Simulation summary

## Y5Co2Sn [I4/mcm], 119Sn Mössbauer spectrum
r2SCAN results
δIS (Sn, rel. to CaSnO3 or SnO2): 1.73 mm/s
quadrupole splitting ΔEQ of Sn: -0.20 mm/s
Vzz at the Sn nucleus: 2.38 ×10²¹ V/m²
EFG asymmetry (Sn): 0.45

## NiIrSb [P4/nmm, #129]
r2SCAN results
E_f: 0.03 eV/atom

## Li2USnCl8 [P-1]
r²SCAN+U results
energy above the convex hull: 36 meV atom⁻¹
volumetric mass density: 3.19 g cm⁻³

## SrZnV(PO4)2 [P-1, #2]
r²SCAN+U results
Weiss constant θ: -242 K